We ran ωB97X-D3(BJ) on Ga(C2H5)3 + CF3 → Ga(C2H4)(C2H5)2 + CHF3 (abstraction, gas phase) and found that its C-H distance (reacting bond in the first reactant) is 1.10 Å, its C-H Mayer bond order (reacting bond in the first reactant) is 0.97, its Hirshfeld charge on the Ga in the first reactant is 0.50 e and its Hirshfeld charge on the C at the reaction site in the first reactant is -0.13 e.
We ran PBEsol on the band of the C-C stretch of CH3 bonded to C (mixed with the rock of CH3 bonded to C; the 3rd highest in wavenumber of 3 such; 4 modes per cell) at the reacting site after the step Si-H* + Hf(NEt2)4 → Si-Hf(NEt2)3* + HNEt2 on Si(100)-(2×1), with one H on each dimer atom (1.2 nm² cell) (remark: the product may have lower forms) and found that its harmonic wavenumber (intensity-weighted mean) is 888 cm-1.
We ran r2SCAN on a Zn atom (bonded to 4 O; 3.61 Å from the defect) at interstitial H (charge -1; as H on metal; nearest metals Zn at 1.6 Å, Zn at 1.9 Å, In at 2.2 Å, Zn at 3.0 Å and Zn at 3.1 Å) in amorphous In-Zn oxide (In:Zn = 1:3) (remark: not checked against measurements; a learned potential made the glass; usually not the lowest form at this charge; without the cell's charged background, about 0.2 eV higher per unit of positive charge; with the core hole its sign may differ) and found that its initial-state Zn 1s binding-energy shift (relative to its element's mean in the defect-free film) is 0.09 eV and its initial-state Zn 1s binding-energy shift (relative to the same atom without the defect) is -0.05 eV.
We ran HSE06-D3(BJ)//r2SCAN+rVV10 on the etch step (*O)3Si(OH) + HF(g) + H2O(g) → (*O)3SiF + H2O(g) + H2O(g) (HF replacing OH, with H2O as the proton's relay) on (10-10) face of α-quartz SiO2 carrying 7.6 vicinal silanol groups per nm² (in-plane cell area of 1.31 nm²) (remark: r2SCAN+rVV10 missed its lab check on barriers; the saddle may be that of another motion) and found that its activation barrier (from the adsorbed state) is 1.32 eV, its transition-state energy (relative to the separated reactants) is -0.02 eV, its reverse barrier (from the adsorbed products) is 1.30 eV and its overall barrier (largest rise from any state to a later one, desorption included) is 1.40 eV.
When Ti incorporated on the Zr sublattice paired with Ca incorporated on the Zr sublattice in baddeleyite (ZrO2) (charge -1, spin 1/2, about C1 symmetry, nucleus: Zr with 7 O at 2.05 to 2.22 Å, 2.2 Å from the atom with the most spin) is calculated with DD-PBE0 on HSE06 geometries (remark: this charge is never the stable one; the isotropic part is numerically unsure by about 3 MHz; the isotropic part lacks core polarization), the isotropic ⁹¹Zr hyperfine coupling a is 6.17 MHz.
We ran one-shot HSE06 on r2SCAN+rVV10 orbitals and geometries on a free-standing (111) slab of polar orthorhombic (Pca21) HfO2 with 6 cation layers (polarization along c, 1×2 surface cell, positive and negative polar surfaces bearing 2 OH⁻ and 2 H⁺ respectively, La-doped (2 on Hf sites, with 1 O vacancy, per 90 Å² cell), dopants in the surface cation layer on the negative side) (remark: not checked against measurements; includes a lasting rearrangement of the host) and found that its solution energy (taking up hexagonal La2O3 and giving off monoclinic HfO2) is -1.109 eV per La.
When Al3Sc in Pm-3m (L12, hydrostatic tensile loading) is calculated with r2SCAN (remark: past the first instability in r2SCAN), the strain energy (at 12% mean linear strain) is 451.0 meV/atom, the strain energy (at 14% mean linear strain) is 576.2 meV/atom, the strain energy (at 16% mean linear strain) is 706.7 meV/atom, the strain energy (at 18% mean linear strain) is 840.8 meV/atom and the strain energy (at 20% mean linear strain) is 977.0 meV/atom.
When S at an interstitial site in MoN in Pnma (a further low-energy defect structure, host N dislodged to an off-lattice position by S taking its site, 6 Mo and 7 N around the S atom, which lies 0.08 Å from the closest ideal N site) is calculated with PBEsol on rescaled r2SCAN geometries (remark: not checked against measurements; the small cell strains the interstitial, raising its energy), the relative energy (above r2SCAN's most stable site, which has S next to 6 Mo and 7 N, host N displaced off the lattice sites; without zero-point energy) is 0.42 eV.
When the reaction O-H* + Si2Cl6 → O-Si(SiCl3)Cl2* + HCl (first ligand exchange; SiCl3 = trichlorosilyl) on amorphous HfO2 with a surface OH density of 6.7 nm⁻² (simulation cell of area 1.19 nm²) is calculated with r2SCAN+rVV10 (remark: one patch of a glass that a learned potential made; other bonds change too; the saddle covers only part of the step; so low a frequency is only rough), the lower bound on the transition state's imaginary frequency is 71 cm-1.
We ran rev-vdW-DF2//r2SCAN+rVV10 on the etch step (*Ge)(*Si)GeCl2 + Cl(g) → (*Si)GeCl3 + *Ge• (Cl• breaking the Ge-Ge back bond; once the site has reacted with 1 Cl2) on Si0.5Ge0.5(100)-(2×1), with one Cl on each dimer atom (at a site where one Ge atom starts bonded to Cl at 2.18, Cl at 2.27, Si at 2.44, Ge at 2.53 Å, 1.22 nm² cell) (remark: r2SCAN+rVV10 missed its lab check on barriers; includes the strain of a crowded layer; one random arrangement of the alloy; semilocal DFT tends to lower or remove radicals' barriers; the saddle may be that of another motion) and found that its activation barrier (from the adsorbed state) is 0.07 eV and its reverse barrier is 1.48 eV.
We ran r2SCAN+rVV10 on the etch step H2O2(g) → H2O (near the surface, with no covalent bond to it) + O (on the site's neighbour Si and a further C), with the surface's Si-C parted (the first reaction of H2O2 near the C-Si back bond of (*Si)3CH) on 4H-SiC(000-1) slab whose top-layer C atoms are each capped with a single H (in-plane cell area of 0.98 nm²) (remark: a structure isn't fully relaxed; on the hexagonally stacked one of this polytype's two terraces) and found that its zero-point correction to the activation barrier (from the adsorbed state) is -0.08 eV and its zero-point correction to the transition-state energy (relative to the separated reactants) is -0.05 eV.
We ran DD-PBE0 on HSE06 geometries on Al on Si's site next to Ti on Hf's site in HfSiO4 in I41/amd (charge +1, spin 1, about C1 symmetry, nucleus: Ti with 8 O at 1.94 to 2.35 Å, part of the defect, 4.49 Å from the atom with the most spin) and found that its net spin on the atom (in its Voronoi cell) is -0.036 electrons.
When Sc incorporated on the W sublattice in WC in P-6m2 (element-rich limits at μi = μi(pure element) or where a vacancy formation energy reaches zero, other compounds neglected) is calculated with PBEsol on r2SCAN geometries (remark: not checked against measurements; may not be converged with the cell's size), the solution energy (W-rich, Sc from bulk Sc) is 1.78 eV and the solution energy (C-rich, Sc from bulk Sc) is 1.29 eV.
When interstitial N in ZrSiO4 in I41/amd (in the lowest form on its migration path) is calculated with r2SCAN (remark: a rival form or path lies close; not checked against measurements), the relaxation volume (charge -3, Fermi level at the valence band top) is 6.2 Å³ and the relaxation volume (charge -3, Fermi level at the conduction band bottom) is -7.0 Å³.
When the reaction Hf* + 4 F* + HI(g) → Hf vacancy + HfF3I(g) + HF(g) at a top Hf atom (originally bonded to 6 F) on amorphous-state HfOF2 (cell area 1.39 nm²) is calculated with RPBE//r2SCAN+rVV10 (remark: r2SCAN+rVV10 missed its lab check on which materials etch; one site of one small amorphous model), the overall reaction energy per atom removed is 1.11 eV.
When a surface Zn atom (bonded to 3 O, and to Cl of the adsorbate; 1.3 Å below the adsorbate-free surface's top heavy atom) beside intact adsorbed AlCl3 on hydroxylated wurtzite ZnO(0001) surface with 5.6 OH per nm² in bridge sites (0.92 nm⁻² coverage) is calculated with r2SCAN ΔSCF on r2SCAN+rVV10 geometries (remark: its lab check passed, but had no case like this; the slab has an unscreened polarization field; partly dissociated, with a bond stretched by over 18%; the slab's own field lowers the top's lines by roughly 0.2 eV against the substrate's; its calibration, in a metal, may not carry over; at best metastable, as a reacted form is lower; a bond of the surface opens), the core-level Zn 2p3/2 binding energy (from the vacuum level of the adsorbate-free surface, calibrated to one measured line) is 1024.61 eV.
When Cr on Al's site in wurtzite AlN in P63mc (charge 0, spin 3/2, about Cs symmetry, nucleus: N with 3 Al at 1.89 Å and 1 Cr at 1.97 Å, 1.97 Å from the atom with the most spin) is calculated with DD-PBE0 on HSE06 geometries, the isotropic ¹⁴N hyperfine coupling a is -3.09 MHz, the axial ¹⁴N hyperfine coupling b (A∥ = a + 2b) is -0.84 MHz, the quadrupole coupling eQVzz/h of ¹⁴N is 0.69 MHz and the net spin on the atom (in its Voronoi cell) is 0.011 electrons.
We ran HSE06 on F at an interstitial site paired with As on a lattice site in diamond-cubic Ge (at the measured lattice, charge 0, C3v symmetry, local vibrational mode: the only one, mainly a stretch of Ge-F) (remark: the cell may be too small) and found that its harmonic wavenumber (64-site cell, one k-point) is 337 cm-1.
We ran LAK on r2SCAN geometries on a Ga atom (bonded to 4 O; to 5 O without the defect; 2.59 Å from the defect) at an O vacancy with two H 4.2 and 7.2 Å away (charge +2; as one H on metal and a hydroxyl; the missing O was bonded to 3 Ga; the metals nearest to the vacant site are Ga at 1.9 Å, Ga at 2.2 Å, Ga at 2.3 Å, Ga at 3.0 Å and Ga at 3.0 Å) in amorphous oxide of In and Ga in the atomic ratio 1:5 (remark: such values missed their lab check; a learned potential made the glass) and found that its quadrupole coupling C_Q of ⁷¹Ga is 20.1 MHz.
When atomic C adsorbed on Al/Cu-terminated η2-CuAl(001) (axes b < c < a) is calculated with rev-vdW-DF2, the net Bader charge on the adsorbate is -2.18 e, the work function change on adsorption (one adsorbate per 1.23 nm²) is 0.16 eV and the highest harmonic wavenumber of the adsorbate is 519 cm-1.
We ran LAK on r2SCAN geometries on a Zn atom (bonded to 4 O at 1.87 to 2.13 Å) in amorphous oxide of In and Zn in the atomic ratio 1:2 (quenched structure 6, no defects) (remark: such values missed their lab check; a learned potential made the glass) and found that its quadrupole coupling C_Q of ⁶⁷Zn is -26.6 MHz.
We ran harmonic transition-state theory on rev-vdW-DF2 on the elementary step Co(CO)(NO)* → Co(NO)* + CO* on CoAl(110) with mixed Al/Co termination (remark: this method missed its lab check on barriers; a ligand is bound by another atom than usual) and found that its log10 of the forward rate constant in s⁻¹ (200 °C) is 10.4, its log10 of the forward rate constant in s⁻¹ (300 °C) is 11.1 and its log10 of the forward rate constant in s⁻¹ (400 °C) is 11.6.
When the oxidation of the Si-Si bond of Si(OH)2-Si by H2O2 with F⁻ in water, on an edge of a ten-atom silicon cage capped with H as on a (100) face (cluster model) (multi-step oxidation pathway, 3 extra explicit waters, 1 mol L⁻¹ pre-associated etchant) is calculated with ωB97M-V/SMD//B3LYP-D4 (remark: this method missed its lab check), the electronic energy of the reactant complex relative to the separated reactants is -62.1 kJ/mol, the electronic energy of the first transition state relative to the separated reactants (Si-F forms) is -32.6 kJ/mol, the electronic energy of the first intermediate relative to the separated reactants (adduct) is -53.8 kJ/mol, the electronic energy of the second transition state relative to the separated reactants (Si-Si breaks) is -40.0 kJ/mol, the electronic energy of the second intermediate relative to the separated reactants (with the bond broken and a new group on the center) is -56.6 kJ/mol and the electronic energy of the third transition state relative to the separated reactants (Si-O forms, O-O breaks and 2 H transfers) is 2.6 kJ/mol.
When an O vacancy near the interface of SiO2 on Si0.75Ge0.25(001) strained to Si (5.7 Å into the amorphous SiO2 from interface 1, total charge 0, reaction: Si-Si + HF → Si-F + H-Si) is calculated with r2SCAN+rVV10 + transition-state theory with a kT/h prefactor (remark: one path at one site in one model; the reactants have a lower arrangement; not checked against measurements), the log10 of the zero-point-corrected forward rate per second (at 125 °C) is -0.7 and the log10 of the zero-point-corrected forward rate per second (at 400 °C) is 5.1.
When SiH2CH3 on nickel-terminated δ-Ni2Si(100) (axes b < a < c) with a pre-existing PF3 coverage of 2.9 per nm² (A = 1.05 nm²) is calculated with optB88-vdW//rev-vdW-DF2 (remark: the same calculation in rev-vdW-DF2 missed its lab check on clean surfaces; the layer rearranges into a higher form than its reference, and a lower one may exist), the formation energy (against CH4(g), SiH4(g) and H2(g)) is -1.39 eV and the change in adsorption energy from the clean surface (positive if weaker) is 0.13 eV.
When a C atom (in C9H21O3Ti; bonded to H, O and 2 C; one of 3 alike) of the adsorbed product of the step N-H* + Ti(OiPr)4 → N-Ti(OiPr)3* + iPrOH on (0001) face of beta-Si3N4 bearing 6.0 NH2 and 6.0 NH species per square nanometre (0.67 nm⁻² coverage) is calculated with HSE06 ΔSCF on r2SCAN+rVV10 geometries (remark: not checked against measurements; the product may have lower forms), the core-level C 1s binding-energy shift (relative to C bonded to H, O and 2 C in gaseous Ti(OiPr)4) is -0.96 eV.
We ran rev-vdW-DF2//r2SCAN+rVV10 on GaN(10-10), with one NH2 on each top Ga and one H on each top N, after replacing 2.0 NH2 per nm² by Cl (0.99 nm² cell) and found that its shift of the vacuum level from the unmodified surface (against the potential deep in the slab) is 0.80 eV.
We ran transition-state theory on RPBE with PBEsol's prefactor on a single Mn atom adsorbed on Ru(10-10) (remark: the same calculation in r2SCAN+rVV10 missed its lab check on barriers; the slab's magnetism may be an artefact) and found that its rate per path of hopping in the second easiest direction (25 °C) is 0.044 s⁻¹, its rate per path of hopping in the second easiest direction (100 °C) is 26 s⁻¹, its rate per path of hopping in the second easiest direction (250 °C) is 37000 s⁻¹ and its rate per path of hopping in the second easiest direction (400 °C) is 2.1e+06 s⁻¹.
When the dissociation step *CH3OH → *CH3 + *OH on the (100) facet of Ir is calculated with optB88-vdW//rev-vdW-DF2 (remark: the same calculation in rev-vdW-DF2 missed its lab check), the activation barrier from the adsorbed reactant is 1.53 eV and the energy of the transition state relative to the gas-phase reactant is 0.75 eV.
When an ordered monolayer of the phosphonic acid C6H7O3P (R-PO(OH)2 → RPO3H* + ½ H2, R = phenyl) on bare Rh(111) substrate (Γ = 3.22 molecules nm⁻², 1/cell) is calculated with optB88-vdW on rev-vdW-DF2 geometries (remark: this kind of calculation missed its lab check; such changes were mostly too negative; noisy by about 0.05 eV), the change in work function on coating is -1.60 eV.
When a single W adatom on the Ta_0.75Mn_0.25 top layer of Ta(110) is calculated with PBEsol (remark: a lower site may have been missed; the clean slab's structure differs between functionals; the added element's arrangement is assumed), the distance to the nearest Ta atom (at the easiest hop's saddle) is 2.39 Å, the height above the clean surface's outermost atom (at the easiest hop's saddle) is 1.81 Å, the Bader charge (at the easiest hop's saddle) is -0.46 e and the magnitude of its Hirshfeld spin moment (at the easiest hop's saddle) is 0.22 μB.
We ran r2SCAN on Br trapped at a vacancy of N in TaN in P-6m2 (Br coordinated by 6 Ta and 8 N) (remark: not checked against measurements; the small cell strains the interstitial, raising its energy) and found that its binding energy of interstitial Br to the vacancy (positive if they attract, without zero-point energy) is 8.54 eV and its binding energy of interstitial Br to the vacancy (positive if they attract, with zero-point energy) is 8.54 eV.